The (001) face of tetragonal O4 Si1 Ti1 in P-421m (5.7 Å film) was studied in TASK, where its EA equals 4.4 eV.

Si substituting for Ge in GeS2 in P42/nmc (1 in 8) was studied in PBEsol+D3, where its computed widest gap in the density of states around EF equals 1.093 eV and its computed energy gap between occupied and unoccupied states equals 1.093 eV. In the lab, undoped GeS2 (amorphous) shows an optical gap of 3.15 eV.

tetragonal Cd1 Hg4 Se2 Te3 in I-4m2 was studied in MACE-MPA-0 (machine-learned potential), where its E_form equals -0.3 eV/atom.

Within DFT (PBEsol), double perovskite Bi2MnNiO6 in P21/c is found to have a highest spin moment of any atom of 2.626 μB.

The (101) surface of ScV2Ga4 in I4/mmm (16.0 Å film) was studied in r²SCAN+D3(BJ)-ATM, where its workfunction equals 4.7 eV.

A neutral Sb-on-vanadium antisite (Sb_V) in tetragonal Pd6 Sb1 V1 in P4/mmm (32-atom cell, from the pure elements) was studied in hybrid DFT (HSE06) (remark: doubtful: it includes the strain energy of another functional's geometry), where its defect formation energy equals -0.5 eV.

Within DFT (PBEsol), a neutral Mo-on-Zr antisite in ZrMo2N3 in P63/mcm (36-atom cell) is found to have a density of states within about 0.4 eV of the Fermi energy of 0.440 states/eV per atom.

Within MACE-MPA-0 (machine-learned potential), a neutral N interstitial in RuFeP2 in Pmc21 (32-atom cell, from the pure elements) is found to have a defect formation energy of 2.0 eV.

Within PBE0, monoclinic O11 Sn4 Sr4 in Pm is found to have a computed energy gap between occupied and unoccupied states of 1.378 eV.

The (110) face of cubic HgF2 (9.8 Å film) was studied in DFT (r2SCAN), where its computed direct band gap equals 1.611 eV.

Within DFT (PBEsol), tetragonal P2 Ru4 Y1 in P42/mnm is found to have a volume of 15 Å³/atom.

Within DFT (r2SCAN), a neutral N interstitial (N_i) in monoclinic Al4 C3 N1 Ti8 in P2/m (32-atom cell, from the pure elements) is found to have a defect formation energy of -1.4 eV.

Within HSEsol, a neutral Y vacancy (next to 2 Al and 6 Zn) in Y4Zn3Al in Pmmm (32-atom cell) is found to have a density of states within about 0.4 eV of the Fermi energy of 0.582 states/eV per atom.

Within DFT (PBEsol), a (101)-oriented slab of Au1 In4 Rh1 (about 7 Å thick ({111} on the underlying cubic axes), with Ga for the outermost In) is found to have a mean NN distance of 2.636 Å, a vertical distance between the top and bottom atoms of 5.274 Å and a nearest-neighbor distance between a substituted site and the rest of the film of 2.501 Å.

trigonal Co3 Ir5 Ru4 in P3m1 was studied in DFT (r2SCAN), where its density of states within about 0.4 eV of the Fermi energy equals 0.963 states/eV per atom, its DOS spin polarization near EF equals -0.64 % and its highest spin moment of any atom equals 1.882 μB.

The (110) surface of CaScSe2 in P4/mmm (14.0 Å film) was studied in optPBE-vdW, where its density of states within about 0.2 eV of the Fermi energy equals 0.494 states/eV per atom.

A (001)-oriented slab of P4 V1 (about 8 Å thick) was studied in DFT (PBEsol), where its density of states within about 0.2 eV of the Fermi energy equals 0.587 states/eV per atom.

trigonal B1 Ga1 P1 Sb1 in P3m1 was studied in rev-vdW-DF2, where its computed widest gap in the density of states around EF equals 0.623 eV and its computed energy gap between occupied and unoccupied states equals 0.623 eV.

trigonal Fe2 Mn1 in P-3m1 was studied in MS0, where its computed band gap equals 0.0 eV.

A Ge atom occupying an In lattice site (Ge_In) (next to 4 P) in orthorhombic In4 N1 P3 in Amm2 (1 in 16) was studied in hybrid DFT (HSE06), where its computed energy gap between occupied and unoccupied states equals 0.000 eV.

orthorhombic Co1 Ni1 Si2 Ti2 in Pmc21 was studied in DFT (PBEsol), where its E_form equals -0.9 eV/atom.

Within DFT (r2SCAN), a Ni atom occupying a Cu lattice site (Ni_Cu) in hexagonal Au1 Cu3 in P63/mmc (1 in 18) is found to have a density of states within about 0.4 eV of the Fermi energy of 0.335 states/eV per atom.

W substituting for V (site 2 of 3) in Ba2V3O9 in P21 (1 in 6) was studied in hybrid DFT (HSE06), where its net spin magnetisation per cell equals 3 μB.

The (110) face of orthorhombic Ga1 O3 V1 in Cmcm (9.0 Å film) was studied in hybrid DFT (HSE06) (remark: not the ground state), where its highest spin moment of any atom equals 1.678 μB.

The (100) face of tetragonal Mg2 Pt1 Si1 Sr1 in I4mm (6.6 Å film) was studied in DFT (r2SCAN), where its mean NN distance equals 2.644 Å, its z_max − z_min of the slab's atomic positions equals 4.784 Å and its smallest interatomic separation equals 2.316 Å.

A Sb atom occupying a Zn lattice site (Sb_Zn) (site 1 of 3) in tetragonal Cd1 Hg1 Se8 Zn6 in P-42m (16.7% Sb) was studied in hybrid DFT (HSE06), where its computed widest gap in the density of states around EF equals 1.351 eV and its computed energy gap between occupied and unoccupied states equals 0.000 eV.

Within DFT (PBEsol), LaPtAuGa2 in P4/nmm is found to have a volume of 20 Å³/atom.

Within hybrid DFT (HSE06), a neutral V vacancy (site 2 of 5) in V14MoIr in P4/mmm (32-atom cell, from the pure elements) (remark: doubtful: it includes the strain energy of another functional's geometry) is found to have a defect formation energy of 2.4 eV.

Within r²SCAN+D4, a Se atom occupying a N lattice site (Se_N) in rhombohedral Al6 C3 N2 in R-3m (1 in 8) (remark: doubtful: it includes the strain energy of another functional's geometry) is found to have an energy of substitution of 3.4 eV.

cubic O1 S1 Sc2 Zr6 in Fm-3m was studied in DFT (r2SCAN), where its vt (polycrystal) equals 3.305 km s⁻¹ and its Debye temperature from elastic constants equals 397.2 K.

Within rVV10, a neutral Mo-on-Cl antisite (Mo_Cl) (site 3 of 3) in monoclinic Cl3 Mo1 S2 in P21/c (24-atom cell) (remark: doubtful) is found to have a net spin magnetisation per cell of 0.333 μB and a highest spin moment of any atom of 0.738 μB.

Within DFT (r2SCAN), a neutral Pd vacancy (6-fold site) in Ca3Pd7Ag2 in C2/m (36-atom cell) is found to have an average outward breathing displacement of the defect's nearest neighbours of -0.058 Å and a displacement d_max of the most displaced host atom of 0.064 Å.